Simulation summary

* Si(100)-(2×1) fully terminated by H–Si–Si–NH2 dimers, all oriented the same way along the row, reaction N-H* + Si2Cl6 → N-Si(SiCl3)Cl2* + HCl (first ligand exchange; SiCl3 = trichlorosilyl), in-plane supercell area of 1.18 nm²: transition-state theory on rev-vdW-DF2//r²SCAN+rVV10 (remark: r2SCAN+rVV10 missed its lab check on barriers; the products lie above the transition state) log10 of the rate of crossing the barrier in s⁻¹ (from the gas at 1 Torr, per free site, 200 °C) 3.4, log10 of the rate of crossing the barrier in s⁻¹ (from the gas at 1 Torr, per free site, 300 °C) 2.5, log10 of the rate of crossing the barrier in s⁻¹ (from the gas at 1 Torr, per free site, 400 °C) 1.8, log10 of the rate constant of crossing the barrier in s⁻¹ (from the adsorbed state, 100 °C) 11.2, log10 of the rate constant of crossing the barrier in s⁻¹ (from the adsorbed state, 200 °C) 11.5, log10 of the rate constant of crossing the barrier in s⁻¹ (from the adsorbed state, 300 °C) 11.7
* gaseous CF⁺, singlet, cation of: carbon monofluoride: ωB97X-D3(BJ) Hirshfeld charge on the C atom 0.68 e, Hirshfeld charge on the F atom 0.32 e
* an adlayer of NH3 on Si/Ti-terminated Ti5Si3(0001), 1.44 nm² cell: RPBE//rev-vdW-DF2 (remark: not checked against measurements; the program warned about an electronic state) mean adsorption energy per adsorbate (negative if bound) (0.7 per nm²) -0.83 eV
* the gas-phase dissociative ionization e⁻ + SnH2Br2 → SnHBr2 + H⁺ + 2 e⁻: ωB97M-V//ωB97X-D3(BJ) (remark: not checked against measurements) thermochemical threshold energy at 0 K 16.43 eV
* β-Si3N4(0001) with 6.0 NH2 and 6.0 NH per nm², reaction N-H* + ZrCl4 → N-ZrCl3* + HCl (first ligand exchange), 1.50 nm² cell: HSE06-D3(BJ)//r²SCAN+rVV10 (remark: r2SCAN+rVV10 missed its lab check on barriers; a higher saddle may lie on the way) transition-state energy (relative to the separated reactants) -0.65 eV, reverse barrier (from an intermediate) 0.69 eV
* F–H bond scission in adsorbed HF to give adatoms on oxygen-precovered Rh(111) (11.9 O atoms/nm²), in-plane cell area 1.01 nm²: rev-vdW-DF2 (remark: not checked against measurements) reaction energy (each species adsorbed separately) 0.72 eV
* gas-phase reaction PbH2 → PbH + H: PBE0-D3(BJ) Pb-H distance to the leaving ligand in the reactant 1.840 Å, total Wiberg-Mayer bond order to the leaving ligand 0.97, relaxed force constant of the bond that breaks 156 N/m, Bader charge on the leaving ligand in the reactant -0.37 e, electronic dissociation energy to unrelaxed fragments 251 kJ/mol
* the reaction CH3C(O)CHC(CH2)O* + O* → CH2C(O)CHC(CH2)O* + OH* on Co(0001): harmonic transition-state theory on rev-vdW-DF2 (remark: this method missed its lab check on barriers; the barrier may be too low, as DFT didn't follow the whole path) log10 of the forward rate constant in s⁻¹ (200 °C, per site at unit coverages) 2.9, log10 of the forward rate constant in s⁻¹ (300 °C, per site at unit coverages) 4.6, log10 of the forward rate constant in s⁻¹ (400 °C, per site at unit coverages) 5.8, log10 of the backward rate constant in s⁻¹ (300 °C, per site at unit coverages) 6.1
* [Ni(C2HO4)(H2O)5]⁺ = [Ni(C2O4)(H2O)4] + H2O + H⁺ (aqueous), ligand, in any protonation state: oxalate: ωB97M-V/C-PCM//B3LYP-D4 with no outer waters and a literature proton hydration energy (remark: the same calculation in ωB97M-V/SMD missed its lab check) pKa at 25 °C -1.3
* cubic Ta (Im-3m), exchange of a solute Ni atom with a neighboring Ta vacancy, hop length 2.86 Å, hop vector (0.5, 0.5, 0.5) in units of the lattice vectors a, b, c: DFT-r2SCAN (remark: not checked against measurements) energy barrier 0.97 eV
* hexagonal Ti2AlC (P6_3/mmc), silicon incorporated on the aluminum sublattice (Si_{Al}): optB86b-vdW on r²SCAN geometries (remark: not checked against measurements) solution energy (against bulk Si and bulk Al) -0.38 eV
* hydrogenated amorphous silicon nitride (a-SiN:H, 20 at.% H, Si44N62H26 supercell), one Ar atom: PBE0-D3(BJ) on r²SCAN+rVV10 geometries (remark: not checked against measurements; the glass is a bond-switching model) solution energy at the lowest site (from the free gas, negative if bound, median over 5 cells) 0.22 eV
* cubic Y2O3 (Ia-3), vacancy–vacancy defect pair (V_{O}–V_{O}), most favourable atomic arrangement for each defect charge: DFT-r2SCAN (remark: a doubtful electronic state; not checked against measurements) relaxation volume (charge 0) 2.2 Å³, slope of the formation energy with tensile biaxial strain in the (001) plane (charge 0, minimum over orientations) -40 meV/%, slope of the formation energy with tensile biaxial strain in the (001) plane (charge 0, maximum over orientations) -7 meV/%, slope of the formation energy with tensile strain under uniaxial stress along [110] (charge 0, minimum over orientations) -16 meV/%, slope of the formation energy with tensile strain under uniaxial stress along [110] (charge 0, maximum over orientations) -1 meV/%
* rhombohedral CaSi2 (R-3m), off-center substitutional N at the Si site, Si site, Wyckoff 6c, nearest neighbor Si, dNN = 2.43 Å: DFT-PBEsol (remark: not checked against measurements; a host atom left its site as it relaxed) formation energy relative to that of N's most stable site (extreme Ca-rich limit, where a native defect costs no energy) 1.49 eV, formation energy relative to that of N's most stable site (extreme Si-rich limit, where a native defect costs no energy) 2.89 eV, formation energy relative to that of N's most stable site (chemical potentials midway between their two extremes) 2.19 eV
* M-phase (P21/c) Hf0.5Zr0.5O2 (111) film with 5 layers of metal ions and vacuum on both sides, alternating Hf/Zr layers, coverage of 1 HCl per 49 Å² surface cell on each side: r²SCAN+rVV10 (remark: not checked against measurements; sensitive to the arrangement of H) mean bond length in cation layer 1 (counted from the face with the higher vacuum level) 2.139 Å, mean bond length in cation layer 2 (counted from the face with the higher vacuum level) 2.128 Å, mean bond length in cation layer 3 (counted from the face with the higher vacuum level) 2.132 Å, mean bond length in cation layer 4 (counted from the face with the higher vacuum level) 2.129 Å, mean bond length in cation layer 5 (counted from the face with the higher vacuum level) 2.136 Å
* yttrium- and scandium-doped Pca2_1 ZrO2 with the two dopants on 6.25% and 6.25% of the cation sites respectively and 3.12% of the O sites vacant for charge compensation, cell and ions relaxed to zero stress, single Zr28Y2Sc2O62 SQS cell: DFT-HSE06 (remark: not checked against measurements; a more distorted form of the stress-free polar phase is lower) mean optical permittivity 4.54
* a-In–Ga–Zn–O with cation ratio In:Ga:Zn = 3:1:2, Zn atom (neighbours O at 1.92, 1.95, 2.07 and 2.12 Å; H at 1.79 Å; nearest metal In at 3.12 Å; 1.79 Å from the defect) at interstitial H (charge 0; as H on metal; nearest metals Zn at 1.7 Å, Zn at 1.8 Å, Zn at 3.0 Å, In at 3.6 Å and In at 3.7 Å): LAK on r²SCAN geometries (remark: a learned potential made the glass; the structure isn't a minimum in HSE06; the isotropic part lacks core polarization; this form is never the stable one in HSE06) isotropic ⁶⁷Zn hyperfine coupling -63.0 MHz, principal ⁶⁷Zn hyperfine value (smallest in size) -42.0 MHz, principal ⁶⁷Zn hyperfine value (middle in size) -64.0 MHz, principal ⁶⁷Zn hyperfine value (largest in size) -84.0 MHz
* borophosphosilicate glass with three B and two P to 14 Si (modelled as Si28B6P4O75), reaction B-O + H2O → B-OH + H-O of one molecule with one B-O bond, at one 1.37 Å bond picked for a low transition state, with the attacked B bonded to 3 O, and the leaving O to 1 B and 1 Si at an angle of 123° to the bond: r²SCAN+rVV10 (remark: the glass is a bond-switching model) zero-point correction to the energy of the molecule beside the bond before it reacts (relative to the free gas and the empty glass) 0.12 eV, zero-point correction to the transition-state energy (relative to the free gas and the empty glass) 0.00 eV
* antipolar orthorhombic (Pbca) HfO2, clamped to the polar phase's (111) plane at 0% biaxial strain, in its own lowest orientation: HSE06 on r²SCAN+rVV10 geometries (remark: not checked against measurements) highest filled level relative to the polar Pca21 film's (aligned at the anions) -0.12 eV, lowest empty level relative to the polar Pca21 film's (aligned at the anions) -0.21 eV
* cubic AlSb (F-43m), (111) coherent twin boundary, rotational twin, εzz = +3% (z normal to the twin plane), with the work term at that fixed stress included: DFT-r2SCAN expansion normal to the fault 0.009 Å, step in an electron's potential energy across the fault (going towards the cation face) 0.001 eV
* polar o-phase ZrO2 (Pca2_1) doped with La on 6.25% of cation sites, with 1.56% of the O sites vacant for charge compensation and a further 1.56% vacant uncompensated, stress-free, one Zr30La2O62 SQS, monodomain, 1 = long axis, 3 = polarization direction with fluorite as the nonpolar reference: DFT-HSE06 (remark: not checked against measurements) piezoelectric constant d33 -2.2 pm/V, piezoelectric constant d31 -4.5 pm/V, piezoelectric constant d32 -3.0 pm/V, piezoelectric constant d15 -5.6 pm/V, piezoelectric constant d24 6.8 pm/V, piezoelectric constant d33,f of a clamped film (along c) -4.33 pm/V
* the aqueous cleavage of the Si-O bond of Si(OSiH3)F2-OSiH3 (a cluster model of SiO2) by HF with HCl, 3 further explicit waters, etchant at 1 mol/L, its parts already together, associative path: PBE0-D3(BJ)/SMD//B3LYP-D4 (remark: this method missed its lab check; the change with temperature is unreliable) log10 of the Eyring rate per bond in s⁻¹ (80 °C, 1 mol/L of preassociated etchant) 3.1
* wurtzite AlN doped with 33.3% In on the cation sites, (0001) thin film under -3% biaxial strain, one quasirandom Al32In16N48 supercell, monodomain state: DFT-PBEsol (remark: not checked against measurements) piezoelectric constant e33 0.86 C/m², piezoelectric constant e31 -0.79 C/m², piezoelectric constant e15 -0.59 C/m², piezoelectric constant e31,f of a clamped film -1.03 C/m²
* P21/c monoclinic phase of ZrO2 with Cr dopants at 18.8% of cation sites and charge-neutralizing O vacancies at 4.69% of sites, cell and ions relaxed to zero stress, single Zr26Cr6O61 SQS cell: DFT-HSE06 (remark: not checked against measurements) theoretical band gap (counting any defect levels) 3.12 eV